Simulation summary

A (100)-oriented film of rubidium nickel antimonide Rb2NiSb2 (≈7-Å-thick layer, indices in the ordered crystal's lattice basis) was studied in DFT-PBEsol, where its EA equals 1.9 eV. Within r2SCAN+D3(BJ), TiBr2Cl (Ama2, no. 40) is found to have an enthalpy of formation of -1.7 eV/atom. the iron aluminum silicide Fe2AlSi (Pm-3m, no. 221) was studied in DFT (r2SCAN), where its near-Fermi-level density of states (DOS, window half-width ≈ 0.4 eV) equals 0.809 states/eV per atom. the Fe-Co-Al compound FeCo5Al4 (P4/mmm, no. 123) was studied in hybrid DFT (HSE06), where its computed band gap equals 0.0 eV. Within DFT (r2SCAN), the (110) surface of MgIrZn (I4mm) (8.9 Å film) is found to have a near-Fermi-level density of states (DOS, window half-width ≈ 0.2 eV) of 0.537 states/eV per atom. Within hybrid DFT (HSE06), a (110)-oriented film of Mg-Nb-Co compound MgNbCo2 (roughly 11 Å in thickness, outermost Mg sites occupied by In) (remark: doubtful) is found to have a workfunction of 4.4 eV. A neutral aluminum-site vacancy in aluminum orthoniobate (F-43m, no. 216) (calculated in a cell of 24 atoms) was studied in DFT (LDA), where its computed maximum bandgap in the neighbourhood of the Fermi energy equals 4.307 eV and its computed E_gap (HOMO-LUMO) equals 0.000 eV. A sheet of As2SSe2 (R-3m) (1 layer) was studied in HSEsol, where its computed band gap equals 1.2 eV. In the lab, bulk As2SSe2 (amorphous) shows an optical gap of 1.62 eV (298 K, photon energy where absorption coefficient is about 8 cm-1, optical transmission). Within DFT (r2SCAN), the (0001) facet of tin nickel selenide SnNi2Se3 (P-3m1, no. 164) (15.2 Å thick film) is found to have a near-Fermi-level density of states (DOS, window half-width ≈ 0.2 eV) of 0.565 states/eV per atom. the Ca-Mg-Zn-Al compound CaMgZn2Al (I-4m2, no. 119) was studied in SevenNet-l3i5 (machine-learned potential), where its C44 equals 22.62 GPa and its Poisson's ratio (Voigt–Reuss–Hill average) equals 0.331. Within r2SCAN+rVV10, a two-dimensional crystal of nickel vanadium fluoride NiV2F12 (P-1, no. 2) (layer number N = 1) is found to have a mean nearest-neighbour (NN) spacing of 1.791 Å, a thickness excluding van der Waals radii of 6.974 Å, an a of 4.787 Å and a unit-cell parameter b of 5.149 Å. The (110) facet of Ba-Zn-Ga compound Ba8ZnGa2 (C2/m, no. 12) (16.4 Å thick film) was studied in HSEsol (remark: doubtful: it includes the strain energy of another functional's geometry), where its surface energy γ equals 0.5 J/m². Within DFT-PBEsol, a substitutional lead impurity at the aluminum site (site 2 of 2) in indium aluminum telluride InAl4Te7 (Pmn21, no. 31) (1 in every 16 substituted) is found to have a computed maximum bandgap in the neighbourhood of the Fermi energy of 0.364 eV and a computed E_gap (HOMO-LUMO) of 0.000 eV. the barium hafnium selenide BaHfSe3 (Cmcm, no. 63) was studied in HISS, where its computed band gap equals 1.3 eV. PbZr2C MAX phase was studied in DFT (LDA), where its near-Fermi-level density of states (DOS, window half-width ≈ 0.4 eV) equals 0.424 states/eV per atom. Within DFT (r2SCAN), a neutral ruthenium-site vacancy (next to 8 Al, 1 Ni and 5 Ru) in Ru-Ni-Cu-Al compound Ru2NiCuAl2 (P4mm, no. 99) (calculated in a cell of 24 atoms) is found to have a mean radial shift ⟨Δr⟩ of the defect's first neighbours (negative if inward) of -0.009 Å and a maximum host-atom displacement of 0.068 Å. A neutral La vacancy (site 2 of 3) in La5As4Bi (R-3m) (40-atom cell, from the pure elements) was studied in PET-MAD-S 1.6 (machine-learned potential), where its defect formation energy equals 5.3 eV. Within hybrid DFT (HSE06), the (10-10) facet of cadmium cobalt fluoride CdCo2F6 (P-31m, no. 162) (13.4 Å thick film) is found to have an EA of 3.3 eV. Within DD-r2SCANH, neutral interstitial hydrogen in MnCaOS (Cmc21, no. 36) (calculated in a cell of 32 atoms) (remark: not the ground state) is found to have a computed maximum bandgap in the neighbourhood of the Fermi energy of 2.293 eV, a computed E_gap (HOMO-LUMO) of 2.293 eV, a net μ_spin per cell of 39 μ_B and a maximum site-projected spin moment of 4.190 μ_B. Within DFT-PBEsol, a substitutional fluorine impurity at the oxygen site (next to 2 Bi and 1 In) in indium bismuth oxide InBiO4 (P2/c, no. 13) (1 in every 16 substituted) is found to have an energy of substitution of -1.7 eV. The (11-20) facet of bismuth gallium oxide BiGaO3 (R-3, no. 148) (10.3 Å thick film) was studied in DFT (LDA), where its EA equals 3.5 eV. The (110) facet of Ta-W-Mo compound Ta4WMo5 (P4/mmm, no. 123) (4.5 Å thick film) was studied in r2SCAN+SOC (remark: doubtful: it includes the strain energy of another functional's geometry), where its surface energy γ equals 3.0 J/m². A (0001)-oriented film of barium molybdenum telluride BaMo3Te3 (roughly 11 Å in thickness, outermost Ba sites occupied by Ca) was studied in hybrid DFT (HSE06), where its computed band gap equals 0.0 eV. The (010) facet of Ti2HfGeO8 (Immm, no. 71) (9.7 Å thick film) was studied in LDA+U (remark: doubtful: it includes the strain energy of another functional's geometry), where its surface energy γ equals 1.5 J/m².